gas-phase dissociative ionization e⁻ + Rh(allyl)(CO)2 → Rh(CO)2⁺ + allyl + 2 e⁻
functional: PBE0-D3(BJ)//ωB97X-D3(BJ)
remark: not checked against measurements; a ground state's spin is unsure
thermochemical threshold energy at 0 K: 11.03 eV